When an O atom (neighbours Ga at 1.89 Å (which has 4 O), Zn at 1.97 Å (4 O), Zn at 2.01 Å (4 O), Zn at 2.04 Å (4 O); 2.21 Å from the defect) at an O vacancy (charge +2; the missing O was bonded to 2 Ga and 1 Zn; nearest metals Ga at 1.7 Å, Zn at 1.9 Å, Ga at 1.9 Å, Zn at 3.3 Å and In at 3.3 Å) in amorphous In-Ga-Zn oxide (In:Ga:Zn = 1:1:2) is calculated with DFT-r2SCAN (remark: not checked against measurements; a learned potential made the glass; the structure isn't a minimum in HSE06; includes a lasting rearrangement of the glass; without the cell's charged background, about 0.2 eV higher per unit of positive charge; with the core hole its sign may differ), the initial-state O 1s binding-energy shift (relative to its element's mean in the defect-free film) is 0.96 eV and the initial-state O 1s binding-energy shift (relative to the same atom without the defect) is 0.87 eV.
When the reaction [CH3O3S]* + Mo(CO)6 → [CH3O3S]Mo(CO)5* + CO at a full inhibitor layer of methanesulfonic acid (bound by MeSO3H + NH2* → CH3SO3* + NH3; 3.4 per nm²), less one molecule per cell, on amorphous Si3N4 with 4.3 NH2 and 4.3 NH per nm² (1.16 nm² cell) is calculated with r2SCAN+rVV10 (remark: one patch of a glass that a learned potential made; the slab has a lower form), the Bader charge of the reacting O atom at the transition state is -1.40 e, the Bader charge of the reacting Mo atom at the transition state is 1.44 e and the Bader charge of the reacting C atom at the transition state is 1.15 e.
We ran DFT-r2SCAN on a free-standing 0.84 nm thick (10-10) film of MoP (P-6m2) (6 atomic layers, unlike faces with the top one P-terminated, with 9.7 H atoms/nm² adsorbed in an ordered layer on the top face) and found that its relaxed interlayer spacing (layers 1 and 2 from the top) is 1.082 Å, its relaxed interlayer spacing (layers 2 and 3 from the top) is 1.850 Å and its relaxed interlayer spacing (layers 3 and 4 from the top) is 0.957 Å.
We ran CCSD(T)//ωB97X-D3(BJ) on dissociative electron capture by gaseous ZnFBr to give ZnF⁻ and atomic bromine (remark: not checked against measurements) and found that its thermochemical threshold energy at 0 K is 1.97 eV.
We ran LAK on C substituting for O in amorphous HfO₂ sandwiched between Ru(0001) electrodes (1.3 Å from the outermost atomic plane of the electrode at interface 1, coordinated by 3 Hf and 1 Ru, 10.5×10¹³ cm⁻²) (remark: one site in one model; the defect moves or rebonds away from this site; includes another atom's leaving its site; includes a wider rearrangement of the stack; far spins add noise; not checked against measurements) and found that its formation energy at the electrode's Fermi level (against graphite and O2 molecules) is 4.11 eV.
When a bilayer of WSSe (Se-W-S from the bottom) on MoSSe (Se-Mo-S from the bottom) sliding from AbA BaB to AbA CbC stacking (sites lettered from the bottom, anions in capitals, strained to a common lattice) is calculated with DFT (LDA) (remark: not checked against measurements), the peak interlayer shear stress (out of AbA BaB stacking) is 816 MPa.
When gaseous Zn(tBu)2 (from the crystal with space group Pnma, 4 formula units per primitive cell) is calculated with rev-vdW-DF2, the dipole moment is 0.00 D and the mean Zn-C bond length is 1.980 Å.
When oxygen-doped wurtzite Al₀.₇₅Sc₀.₂₅N (6.25% of the anion sites) with 2.08% compensating cation vacancies ((0001) layer biaxially strained by -3%, one quasi-random Al₃₅Sc₁₂N₄₅O₃ structure, one polar domain) is calculated with r2SCAN+rVV10, the clamped-ion piezoelectric constant e33 is -0.65 C/m², the internal-strain part of the piezoelectric constant e33 is 1.99 C/m² and the clamped-ion elastic constant C33 is 436 GPa.